Q: What does PW6B95-D3(BJ)//ωB97X-D3(BJ) give for the product-side complex on the gas-phase ligand-exchange pathway from MoOF4 + SiH2Cl2 to MoOClF3 + SiH2ClF (singlet spin state) (remark: not checked against measurements)?
A: The enthalpy change from the free reactants at 298 K is -58.8 kJ mol⁻¹.